Calculated properties

As measured, FeO4V (P-1) has a formation enthalpy of -277.72 kcal/mol (298 K). With GGA-PBEsol, we obtain for FeO4V in F222 an E_f of -1.84 eV per atom.
With HSE, we obtain for In2LaPdSi in Imm2 an E_f of -0.68 eV per atom.
Calculations on FK2O2Rh in P-3m1 with DFT-LDA (remark: doubtful: it includes the strain energy of another functional's geometry) yield an E_f of -1.83 eV per atom.
Calculations on ordered In0.6Al0.4As0.2Sb0.8 in R3m with r²SCAN yield an E_f of -0.27 eV per atom.
Calculations on CuHfNiRh in Pmmm with OFR2 yield an E_f of -0.56 eV per atom.
Calculations on Sr3AuN in Pm-3m with PET-OMAD-S (machine-learned potential) yield an E_f of -0.57 eV per atom.
With SOGGA, we obtain for AuInTe2 in I-42d an E_f of -0.13 eV per atom.
Calculations on In2AlGaTe4 in I-42m with rVV10 yield an E_f of -0.34 eV per atom.
With HSE, we obtain for RbCs2OCl in P4/mbm an E_f of -1.34 eV per atom.
Calculations on TaMo5Pt2 in P-4m2 with BEEF-vdW yield an E_f of -0.14 eV per atom.
With r²SCAN, we obtain for ordered Cs0.25Rb0.25Li0.5Cl in Amm2 an E_f of -2.17 eV per atom.
Calculations on ordered Cd0.2Hg0.8Se0.4S0.2Te0.4 in Cm with r²SCAN yield an E_f of -0.29 eV per atom.
With r²SCAN, we obtain for Au3Ni in P4/mmm an E_f of 0.06 eV per atom.
Calculations on ordered Ba0.5Ca0.5Ag2Sn2 in Cmmm with GGA-PBEsol yield an E_f of -0.38 eV per atom.
Calculations on CCoCuLa2 in P4/mmm with N12 yield an E_f of -0.16 eV per atom.
Calculations on WMoRuPt in Pmmm with GGA-PBEsol yield an E_f of -0.19 eV per atom.
Calculations on C2NbV in P-6m2 with GGA-PBEsol yield an E_f of -0.34 eV per atom.
With PET-OMAD-S+D3(BJ) (machine-learned potential), we obtain for MgSe4Tl2 in R-3m an E_f of -0.42 eV per atom.
Experiment gives BV (Cmcm) a formation enthalpy of -138.49 kJ/mol (298 K). Calculations on BV in Pnma with RPA@r2SCAN yield an E_f of -0.84 eV per atom.
Calculations on AuPd2V in P4/mmm with rSCAN (remark: doubtful: it includes the strain energy of another functional's geometry) yield an E_f of -0.21 eV per atom.
Calculations on AgAl3Ge2La3 in P-62m with r²SCAN yield an E_f of -0.64 eV per atom.
With HSE, we obtain for GeLi2MoN4 in I-4 (remark: doubtful: two programs disagree under PBEsol) an E_f of -0.43 eV per atom.
Calculations on Al3MoSc2 in R-3m with PET-OMat-S (machine-learned potential) yield an E_f of -0.42 eV per atom.
With HSE, we obtain for GaN2Y in P2/m an E_f of -0.81 eV per atom.
Calculations on CSbTi2 in P6_3/mmc with SevenNet-0 (machine-learned potential) yield an E_f of -0.79 eV per atom.
Calculations on Ru3InSiGe in I4/mmm with BEEF-vdW yield an E_f of -0.27 eV per atom.
With r²SCAN, we obtain for Cd2GaNaO4 in I-42m an E_f of -1.60 eV per atom.
In experiments on Ag2O (Pn-3m), the formation enthalpy is -31.1 kJ/mol (298.15 K). With MACE-MPA-0 (machine-learned potential), we obtain for Ag2O in P4_2/mnm an E_f of -0.04 eV per atom.
With rVV10, we obtain for AgAu2Mg2Ti2Zn in P-4m2 an E_f of -0.30 eV per atom.
With r²SCAN, we obtain for AuIr2Ti in P4/mmm an E_f of -0.49 eV per atom.
With MACE-MPA-0 (machine-learned potential), we obtain for CoCuSr2 in R3m an E_f of 0.12 eV per atom.
Calculations on AlCoIrSc in F-43m with HSE yield an E_f of -0.82 eV per atom.